DFT results

Calculations on BaCd(CO3)2 (R-3) with r2SCAN yield a valence-band separation E_v1 − E_v2 of 0.15 eV.